Simulation summary

crystal & space group & case & functional & remark & result \\
\hline
In3Ga3As2Sb4 & P3m1, No. 156 & neutral interstitial In, 36-atom cell, from the pure elements & DFT (PBEsol) & doubtful & energy of formation 1.28 eV \\
MgLa2N2 & I4/mmm, No. 139 & - & r2SCAN meta-GGA & - & mean atomic volume 19.5 Å³/atom \\
BaSn2F5I & Pmma, No. 51 & neutral vacancy on the F sublattice (site 2 of 3), 36-atom cell & AM05 & - & net μ_spin per cell 1 μ_B; largest local magnetic moment (spin contribution) 0.325 μ_B \\
MnAlGe & Pnma & (100) surface, 9.3 Å film & DFT (PBEsol) & - & magnetic moment per atom 0.27 μB/atom \\
(110)-oriented TaVW4 surface & P4/mmm, No. 123 & 8.9 Å film & BEEF-vdW & doubtful: it includes the strain energy of another functional's geometry & E_surf 3.20 J/m^2 \\
HfZrGe2As2 & P4mm, No. 99 & Sb atom occupying an As lattice site (5-fold site), 1 in 8 & HSE06 hybrid DFT & - & DOS within ~0.4 eV of EF 0.267 states/eV per atom \\
MoNi2Si2 & P4/mbm, No. 127 & - & r2SCAN meta-GGA & - & length of lattice vector a 6.733 angstrom; length of lattice vector c 2.611 angstrom \\
AuTaS3 & Cmcm, No. 63 & - & r2SCAN meta-GGA & - & density 8.466 g/cm³; mean distance to the closest neighbouring atom 2.456 angstrom; length of lattice vector a 3.394 angstrom; unit-cell parameter b 14.36 angstrom; length of lattice vector c 7.634 angstrom; avg. distance from Au to its 2 NNs 2.365 angstrom \\
(11-20)-oriented CsSnSb surface & P63mc, No. 186 & 4.5 Å film & DFT (PBEsol) & - & ionisation energy 2.93 eV \\
Cu2Ga4P2Se3S & C2, No. 5 & - & DFT (PBEsol) & doubtful: the gap is so narrow that the bands may be inverted & harmonic mean of the directional hole effective masses 0.139 m_e \\
(100)-oriented IrPdGe2 surface & Pmn21, No. 31 & 3.6 Å film & r2SCAN+SOC & - & work function Φ 4.84 eV \\
ScGeO & P4/nmm, No. 129 & Cl atom occupying an O lattice site, 1 in 8 & MACE-MPA-0 (machine-learned potential) & - & substitution energy 4.45 eV \\
Pd6Sn2Si & P-62m, No. 189 & - & PET-MAD-S 1.6 (machine-learned potential) & - & heat of formation -0.60 eV/atom \\
Mn4SnO8 & C2/m & P substituting for O (site 2 of 3), 1 in 16 & DFT-LDA & not the ground state; doubtful & computed occupied-unoccupied gap 0.121 eV \\
Tl2CuAsO4 & P21, No. 4 & neutral vacancy on the Tl sublattice (3-fold site), 32-atom cell, from the pure elements & DFT-LDA & doubtful: it includes the strain energy of another functional's geometry & energy of formation 2.02 eV \\
(010)-oriented CuZn3Ga surface & Cmcm, No. 63 & 5.7 Å film & HSE06 hybrid DFT & - & work function Φ 3.93 eV \\
(11-20)-oriented HgZn4STe4 surface & R3m, No. 160 & 4.3 Å film & r2SCAN+rVV10 & - & ionisation energy 5.66 eV \\
LaYAuZn & P4mm, No. 99 & neutral interstitial Au, 32-atom cell & vdW-DF-cx & - & DOS within ~0.4 eV of EF 0.834 states/eV per atom \\
(010)-oriented Nb5Ge surface & Cmmm, No. 65 & 13.5 Å film & vdW-DF & doubtful: it includes the strain energy of another functional's geometry & E_surf 2.50 J/m^2 \\
LaAuS2 & Pbcm & Cl substituting for S (5-fold site), 1 in 16 & r2SCAN meta-GGA & - & substitution energy 0.42 eV \\
YCu4Ga6 & P-6m2 & Si substituting for Ga (12-fold site), 8.33% Si & DFT (PBEsol) & - & DOS within ~0.4 eV of EF 0.308 states/eV per atom \\
NbMo3As6 & Cm, No. 8 & - & optB88-vdW & - & DOS within ~0.4 eV of EF 0.441 states/eV per atom \\
CaMg2Rh & Pnma, No. 62 & - & r2SCAN meta-GGA & - & DOS within ~0.4 eV of EF 0.481 states/eV per atom \\
Zr2TaWC4 & P2/m, No. 10 & Mo atom occupying a Ta lattice site, 1 in 4 & r2SCAN meta-GGA & - & length of lattice vector a 5.543 angstrom; unit-cell parameter b 3.202 angstrom; length of lattice vector c 5.577 angstrom; mean distance between the dopant and its 6 nearest neighbours 2.238 angstrom; ΔV/V (per-atom volumes) -0.418 % \\